Task: estimate the DFT (PBEsol) result for the band of the Si-O stretch of OH bonded to Si (mixed with the bend of OH bonded to Si; motion of the slab's own bonds; 5 modes per cell) at the reacting site after the step Ta-O-H* + HfCl4 → Ta-O-HfCl3* + HCl (earlier: TaCl5 binds at O-H and loses Cl as HCl, then H2O replaces the grafted group's Cl with OH, releasing HCl (four times)) on alpha-cristobalite SiO<sub>2</sub> (101) surface carrying 4.9 × 10¹⁴ single silanols/cm² (A<sub>cell</sub> = 1.6 nm²) (remark: not checked against measurements; the product may have lower forms; rough, from few k-points).
Answer: integrated IR absorption intensity per cell, summed over both in-plane polarisations 660 km/mol

Q: What does r2SCAN with HSE06 band edges give for Pt on La's site in hexagonal La2O3 (P-3m1) (remark: spin-orbit coupling matters here, and is left out; less sure for a partly filled d or f shell; r2SCAN misplaces the host's 4f levels; the host's gap may be too narrow)?
A: The transition level (1−/3−) above E<sub>v</sub> is 3.33 eV and the transition level (1−/3−) below E<sub>c</sub> is 1.95 eV.

Task: estimate the HSE06 on r2SCAN geometries result for an O atom (bonded to 1 Ga and 2 Zn at 1.82 to 2.04 Å) in amorphous oxide of Ga and Zn in the atomic ratio 1:1 (defect-free quenched configuration #7) (remark: such values missed their lab check; a learned potential made the glass).
Answer: C_Q(¹⁷O) 5.42 MHz

Task: estimate the r2SCAN on HSE06 geometries result for B<sub>Si</sub>–Ge<sub>Si</sub> in 4H-SiC (P6<sub>3</sub>mc) (4H polytype, charge 0, spin 1/2, on the hexagonal site of Si and the hexagonal site of Si, about C1 symmetry, nucleus: Si with 4 C at 1.86 to 1.89 Å, 1.86 Å from the atom with the most spin, the higher in isotropic coupling's size of 2 such).
Answer: net unpaired spin inside the atomic Voronoi polyhedron 0.004 electrons

Q: What does r2SCAN+rVV10 give for the etch step (*N)3Si(NH2) + HF(g) → (*N)2SiF(NH2) + *NH (HF breaking the Si-N back bond, with a neighbouring group of the surface as the proton's relay) on a-Si<sub>3</sub>N<sub>4</sub> with 4.3 NH<sub>2</sub>/nm² and 4.3 NH/nm² (Si site with initial Si-N bond lengths of 1.72, 1.75, 1.77 and 1.77 Å, cleavage of the 1.77 Å bond, 1.16 nm² surface cell) (remark: not checked against measurements; one patch of a glass that a learned potential made; one site of one small amorphous model; the surface is metastable, as it has a lower form)?
A: The reactant adsorption energy (negative if bound) is -1.01 eV and the E(product) − E(separated reactants) at the best site found is -1.29 eV.

Q: What does PBE0-D3(BJ)//ωB97X-D3(BJ) give for the gas-phase dissociative ionization e⁻ + CoCp(CO)(NCMe) → Co(CO)(NCMe) + Cp⁺ + 2 e⁻ (NCMe: acetonitrile) (remark: not checked against measurements; a ground state's spin is unsure)?
A: The thermodynamic threshold energy at 0 K is 10.92 eV.

Task: estimate the RPBE//rev-vdW-DF2 result for Al(CH<sub>3</sub>)<sub>2</sub>ClI* → Al(CH<sub>3</sub>)<sub>2</sub>Cl* + I* on θ-CuAl<sub>2</sub>(101) (Al/Cu-terminated) (remark: this method puts whole depositions too far uphill).
Answer: surface reaction energy ΔE, each adsorbate in its own cell -0.39 eV

Task: estimate the RPBE//rev-vdW-DF2 result for the reaction Ru(Me-amd)2(CO)2(g) + AlH(CH3)2(g) → RuAl(s) + 3 C2H4(g) + 4 HCN(g) + 2 CO(g) + 9/2 H2(g) (Me-amd: N,N'-dimethylacetamidinate) (remark: this method missed its lab check, putting depositions too far uphill).
Answer: electronic contribution to the reaction energy 7.19 eV, free energy change of the reaction at 200 °C, 1 bar of each gas -1.67 eV, free energy change of the reaction at 300 °C, 1 bar of each gas -3.22 eV and free energy change of the reaction at 400 °C, 1 bar of each gas -4.78 eV

Q: What does LDA on r2SCAN+rVV10 geometries give for a substrate-free HfO<sub>2</sub> film 3 cation layers thick, cut parallel to the (111) plane of the monoclinic P21/c crystal (4 O per face in a 49 Å² surface unit cell, each replaced with 2 F) (remark: not checked against measurements)?
A: The energy with respect to the bulk monoclinic (P21/c) phase and isolated HF and H<sub>2</sub>O molecules at 0 K is -407.1 meV per cation and the formation energy of the F-substituted slab from the clean slab and HF with loss of H<sub>2</sub>O, per O replaced by 2 F (negative if favourable) is -1.844 eV.

Task: estimate the HSE06 (relaxed in HSE06) result for a substitutional fluorine impurity (F_O) in an amorphous oxide of In and Zn in the atomic ratio 1:1 (O position, pre-defect bond distances (Å): 1.95 (Zn), 2.07 (In), 2.08 (Zn), 2.14 (In)) (remark: a learned potential made the glass; not checked against measurements; one site in one model).
Answer: Fermi level, counted upwards from the conduction band minimum, at which the ion takes two electrons and parts into a neutral O vacancy and a distant ion (charge +1) 0.58 eV

Task: estimate the HSE06 hybrid DFT result for a near-interface V_O for SiO<sub>2</sub> on polar 4H-SiC faces, model 3 (5.3 Å into the amorphous SiO<sub>2</sub> from interface 1, the Si face (0001) of 4H-SiC against SiO<sub>2</sub>, site bonded to 2 Si) (remark: one site in one model; one charge is only metastable; this method missed its lab check).
Answer: Fermi level above the 4H-SiC VBM at which charge states +1 and 0 have equal formation energy -0.04 eV, E<sub>C</sub> − ε(+1/0) of 4H-SiC 3.17 eV, Fermi level above the amorphous SiO<sub>2</sub> VBM at which charge states +1 and 0 have equal formation energy 2.64 eV and trap depth below the conduction band of amorphous SiO<sub>2</sub>, +1/0 transition 4.84 eV

Task: estimate the r2SCAN meta-GGA result for interstitial O in amorphous InGaZnO4 of low density (5.53 g/cm³) (charge -1, with O bonded to Ga at 1.85 Å, Ga at 1.87 Å, Zn at 1.88 Å) (remark: a learned potential made the glass).
Answer: net Bader charge of that oxygen atom -1.33 e